formula	space group	functional	remark	MgGeP2–MgGeAs2 mixing energy (I-42d endmembers as reference) [meV per atom]
monoclinic ordered MgGeAs1.5P0.5	C2, no. 5	HSE06	doubtful: it includes the strain energy of another functional's geometry	2.347
orthorhombic MgGeAsP	I212121, no. 24	HSEsol	doubtful: it includes the strain energy of another functional's geometry	4.454